Computed values

Mg2Si5N8 (Cc) / DFT (r2SCAN) / K_0 165 GPa
Bi4SeS2 (R-3m) / DFT (LDA) / K_0 50 GPa
HfRu (Fd-3m) / DFT (r2SCAN) / K_0 183 GPa
Ba2Sn2Bi (P4/mbm) / r2SCAN+rVV10 / K_0 36 GPa
rutile iron(II) fluoride / DFT (r2SCAN) / K_0 112 GPa; vs lab value: bulk modulus 99.6 GPa (rutile, isothermal, converted from adiabatic, ultrasonic)
Hg2Cd (I4/mmm) / DFT (r2SCAN) / K_0 40 GPa
rubidium indium molybdate (RbInMo2O8) (P-3m1) / DFT (r2SCAN) / K_0 32 GPa
LiHgPO4 (P-421m) / DFT (r2SCAN) / K_0 87 GPa